DFT results

## Ga2O3 in the amorphous phase, Ga atom (neighbours O at 1.83 and 1.91 Å; H at 1.56 Å; nearest metal Ga at 2.70 Å; 1.12 Å from the defect) at an O vacancy holding one H (charge 0; as H on metal; the missing O was bonded to 3 Ga; nearest metals Ga at 1.1 Å, Ga at 1.8 Å, Ga at 3.0 Å, Ga at 3.5 Å and Ga at 3.7 Å)
HSE06 on r2SCAN geometries results
remark: a learned potential made the glass; this form is never the stable one in HSE06
net s spin on the atom (in its PAW sphere): 0.007 electrons
net p spin on the atom (in its PAW sphere): 0.115 electrons
net d spin on the atom (in its PAW sphere): 0.020 electrons

## α-In2Se3-like monolayer In2S3, at -4% biaxial strain, in a form that is polar, but stacked as AbBaC, on the polar form's lattice
GGA-PBEsol results
remark: not checked against measurements
energy relative to the polar form: 12.26 meV per 5-atom cell

## reaction of MoO2Br2 with SiH4 to form MoO2(SiH3)Br and HBr in the gas phase
transition-state theory with Eckart tunneling on CCSD(T)//ωB97X-D3(BJ) results
remark: not checked against measurements; its basis overbinds saddles with such heavy atoms, so the barrier is probably too low
log10 of the rate constant in cm³ molecule⁻¹ s⁻¹ (100 °C, high-pressure limit): -35.5
log10 of the rate constant in cm³ molecule⁻¹ s⁻¹ (200 °C, high-pressure limit): -30.6
log10 of the rate constant in cm³ molecule⁻¹ s⁻¹ (300 °C, high-pressure limit): -27.4
log10 of the rate constant in cm³ molecule⁻¹ s⁻¹ (400 °C, high-pressure limit): -25.1

## wurtzite gallium(III) nitride (#186), nearest-neighbor Al_Ga–F_N pair, ground-state structure at each charge state q
r²SCAN results
remark: not checked against measurements
relaxation volume (charge +2, Fermi level at the valence band top): 5.7 Å³
relaxation volume (charge +2, Fermi level at the conduction band bottom): 17.1 Å³
slope of the formation energy with tensile biaxial strain in the (001) plane (charge +2, Fermi level at the valence band top): -173 meV/%
slope of the formation energy with tensile strain under uniaxial stress along [100] (charge +2, Fermi level at the valence band top, minimum over orientations): -61 meV/%
slope of the formation energy with tensile strain under uniaxial stress along [100] (charge +2, Fermi level at the valence band top, maximum over orientations): -57 meV/%

## AlMe2Cl adsorbed on zinc-blende ZnS(110), with one H2S for each top Zn, a third of them split into SH and H, undissociated, 0.82 molecules/nm²
r2SCAN+rVV10 results
remark: not checked against measurements; counts from the monomer, though the vapour can be largely dimers
adsorption energy (negative if bound): -1.31 eV

## fluorinated (110)-oriented rutile SnO2 with a surface fluorine concentration of 9.3 atoms nm⁻², reaction Sn(hfac)* + 3 F* → Sn vacancy + SnF3(hfac)(g) at a top Sn atom (originally bonded to 5 O and 1 F), 1.29 nm^2 surface supercell
rev-vdW-DF2//r2SCAN+rVV10 results
remark: not checked against measurements; sensitive to the slab's thickness
desorption energy of the etch product: 4.19 eV

## reaction of TaBr5 with SiHCl3 to form Ta(SiCl3)Br4 and HBr in the gas phase
transition-state theory with Eckart tunneling on ωB97M-V//ωB97X-D3(BJ) results
remark: not checked against measurements
log10 of the reaction probability per collision (100 °C, high-pressure limit): -25.8
log10 of the reaction probability per collision (200 °C, high-pressure limit): -21.7
log10 of the reaction probability per collision (300 °C, high-pressure limit): -19.0
log10 of the reaction probability per collision (400 °C, high-pressure limit): -17.0

## gas-phase dissociative electron attachment e⁻ + SnEt3 → SnEt2 + C2H5⁻
PBE0-D3(BJ)//ωB97X-D3(BJ) results
remark: not checked against measurements
thermochemical threshold energy at 0 K: 1.91 eV

## gas-phase dissociation ZnEt(nPr) → ZnEt + nPr
r2SCAN-D4//ωB97X-D3(BJ) results
remark: not checked against measurements
bond dissociation energy at 0 K: 2.61 eV

## bare (111)-oriented iridium surface, C atom (in C2H5; bonded to 2 H and C, and to Ir of the surface; one of 2 alike) of the adsorbed product of the step ZnEt* → Zn* + Et* (earlier: ZnEt2 dissociates at its bond to Et), coverage 0.98 × 10¹⁴ cm⁻²
r2SCAN ΔSCF on r2SCAN+rVV10 geometries results
remark: its lab check passed, but had no case like this; the product may have lower forms
core-level C 1s binding energy (from the Fermi level, calibrated to one measured line): 282.95 eV

## adsorbed Pt cluster of size n = 3 on Pt(111), no reaction with the surface
GGA-PBEsol results
remark: the same calculation in r2SCAN+rVV10 missed its lab check
energy of the heaped or upright form less the flat-lying form: 1.18 eV

## F/Si(100)-p(2×2) (bare surface, buckled dimers), coverage of 0.85 × 10¹⁴ cm⁻²
ωB97M-V//r2SCAN+rVV10 results
remark: the same calculation in r2SCAN+rVV10 missed its lab check
adsorption energy (negative if bound): -5.55 eV
adsorption energy (against half a free F2 molecule): -4.74 eV

## scandium trialuminide (#221), 1/2[1-10](111) slip, slip between atomic layers 2.38 Å apart, 2% in-plane biaxial compression
r²SCAN results
remark: not checked against measurements
unstable stacking fault energy (also relaxed sideways): 751 mJ/m²
fraction of the slip at the energy's maximum (also relaxed sideways): 0.76

## amorphous In-Zn-O with In:Zn = 1:1, Zn atom (bonded to 4 O at 1.92 to 2.03 Å) (the higher in coupling of 2 such), defect-free quenched configuration #3
r²SCAN results
remark: such values missed their lab check; a learned potential made the glass
quadrupole coupling C_Q of ⁶⁷Zn: 20.2 MHz
field-gradient asymmetry η: 0.60

## gas-phase dissociative ionization e⁻ + MeN=CH2 → CH3NCH + H⁺ + 2 e⁻, parent molecule: N-methylmethanimine
ωB97M-V//ωB97X-D3(BJ) results
thermochemical threshold energy at 0 K: 17.56 eV

## H interstitial in amorphous In-Ga-O (In:Ga = 1:5), in charge state +1, bonded as H–O(Ga)(In)2 with O–Ga 1.90 Å and O–In 2.27, 2.35 Å, next O 2.16 Å from H
r²SCAN results
remark: a learned potential made the glass; this method's wavenumbers just missed their lab check
harmonic O-H stretch wavenumber: 3606 cm-1
O-H bond length: 0.972 Å
Bader charge of H: 0.59 e

## HfSiO4 (I41/amd), P on Si's site, net spin 0 μB at charge +1 and 1 μB at charge 0
HISS results
remark: one charge is never the lowest (negative U); the carrier changes its orbital on the way; such barriers missed their lab check, and real ones can be far lower
classical capture barrier from the configuration-coordinate curves (hole capture at charge 0): 2.46 eV

## amorphous Ga-Zn-O with Ga:Zn = 5:1, O atom (bonded to 3 Ga; to 4 Ga without the defect; 2.32 Å from the defect) at an O vacancy (charge 0; the missing O was bonded to 2 Ga and 2 Zn; nearest metals Zn at 1.6 Å, Ga at 1.6 Å, Zn at 2.2 Å, Ga at 2.3 Å and Ga at 3.2 Å)
r²SCAN results
remark: not checked against measurements; a learned potential made the glass; with the core hole its sign may differ
initial-state O 1s binding-energy shift (relative to its element's mean in the defect-free film): -0.03 eV
initial-state O 1s binding-energy shift (relative to the same atom without the defect): 0.15 eV

## pair of neutral O and Co atoms in vacuum, ΔE = E_pair − ΣE_atom, lowest electronic state identified
scalar-relativistic PBE0 results
remark: not checked against measurements
interaction energy (0.9 Å apart): 36.58 eV
interaction energy (1 Å apart): 19.60 eV
interaction energy (1.1 Å apart): 9.084 eV
interaction energy (1.2 Å apart): 2.779 eV
interaction energy (1.3 Å apart): -0.767 eV
interaction energy (1.4 Å apart): -2.568 eV

## aqueous conversion of [Mn(HO2)3(H2O)3]⁻ (distorted octahedral, sextet, ligand bound by 2 O and 1 OH, protonated at O ×2 and coordinated O) to [Mn(HO2)2(H2O2)(OH)(H2O)]⁻ (trigonal bipyramidal, sextet, ligand bound by 2 O and 1 OH, protonated at O ×3 and coordinated O), balanced by liquid water; ligand, in any protonation state: peroxide
ωB97M-V/SMD//B3LYP-D4 with no outer waters results
remark: not checked against measurements
standard Gibbs energy change at 25 °C: -8.8 kJ/mol

## gaseous C4H8N (SMILES [CH]1CCCN1)
ωB97M-V//ωB97X-D3(BJ) results
remark: not checked against measurements
adiabatic ionization energy: 5.24 eV

## the gas-phase ion-pair formation e⁻ + Rh(SiH3) → Rh⁺ + SiH3⁻ + e⁻
r2SCAN-D4//ωB97X-D3(BJ) results
remark: not checked against measurements; an atom's spin-orbit lowering may be too small
thermochemical threshold energy at 0 K: 9.30 eV

## moly disilicide (#139), cleavage along the (001) plane, C11b phase, cleavage between adjacent Si layers, interlayer spacing 1.33 Å
RPBE on rescaled r2SCAN geometries results
remark: not checked against measurements
relaxed work of separation (both faces together, in the 1×1 cell): 4.34 J/m²
rigid work of separation (both faces together, unrelaxed): 4.42 J/m²
peak traction (in rigid separation, estimated at r2SCAN's peak opening): 32.4 GPa

## SiO2 on biaxially strained Si0.75Ge0.25(110) (in-plane lattice constant of Si), Si dangling bond (backed by three Si, a centre of the Pb family) near the interface, 0.9 Å into the Si0.75Ge0.25 from interface 1, total charge 0, reaction: Si• + H2 → Si-H + H
RPBE results
remark: one path at one site in one model; the released atom ends up bonded, not free; the reactants have a lower arrangement; the products have a lower arrangement; the same calculation in HSE06 missed its lab check
reaction energy (final less initial state): 0.18 eV